Calculated properties

r2SCAN+rVV10 predicts that LuHI2 in P63/mmc, No. 194 has an electron mass (in the ab plane) of 1.1 m_e and an electron mass (along c) of 0.41 m_e.
r2SCAN+rVV10 predicts that C22H16Cd3N30S6 in P-1, No. 2 has an electron mass (at 5° from a) of 4.0 m_e and an electron mass (at 5° from b) of 22 m_e.
r2SCAN gives Sn2ZnBeAs4 in I-4, No. 82 an electron mass (in the ab plane) of 0.094 m_e and an electron mass (along c) of 0.13 m_e.
r2SCAN+U predicts that Ba3Ti20O40 in C2/m has an electron mass (along b) of 8.9 m_e, an electron mass (at 20° from a) of 10 m_e and an electron mass (at 20° from the normal to the ab plane) of 26 m_e.
r2SCAN gives PtPdBaO6 in P312, No. 149 an electron mass (in the ab plane) of 1.4 m_e.
r2SCAN predicts that MgZn2MoN4 in I-42m has an electron mass (in the ab plane) of 0.95 m_e and an electron mass (along c) of 0.45 m_e.
r2SCAN+U predicts that Fe5O4F8 in Cmmm, No. 65 has an electron mass (along c) of 1.0 m_e, an electron mass (along a) of 1.3 m_e and an electron mass (along b) of 24 m_e.
r2SCAN gives gruzdevite (Hg3Cu6Sb4S12) an electron mass (in the ab plane) of 0.13 m_e and an electron mass (along c) of 0.14 m_e.